First-principles data

Compound, Symmetry, Case, Functional, Remark, Result
triclinic sodium manganese oxide NaMnO₂, P1̄, ε_biax = -2.4% in the (001) plane, DFT (PBEsol), -, net moment 0.00 μB per atom
TiRuIr2O8, Cmm2, -, SCAN, -, density of states within about 0.4 eV of the Fermi level 0.451 states/eV per atom
trigonal gold gallium selenide AuGaSe₂, P3m1, external pressure of 1 GPa, DFT (PBE), -, volume 26.2 Å³ per atom
C15 Ni₂La, -, -, PET-OMAD-S (machine-learned potential), without LO-TO splitting, top optical phonon 232 cm⁻¹
orthorhombic Sn₄C₃Ge, Amm2, -, PET-OMAD-S (machine-learned potential), -, energy of formation 0.77 eV per atom
In3GaN4, Pm, -1% biaxial strain in the (001) plane, DFT (r2SCAN), -, volume 14.3 Å³ per atom
rhombohedral yttrium scandium indium nitride Y₂ScInN₄, R3̄m, -, DFT (PBE), -, lattice constant a 3.389 Å; lattice constant c 32.54 Å; density 6.060 g/cm³; mean distance to the nearest neighbour 2.364 Å
tetragonal magnesium yttrium germanide MgY₂Ge₂, P4/mbm, -, DFT (PBEsol), -, volume 21.7 Å³ per atom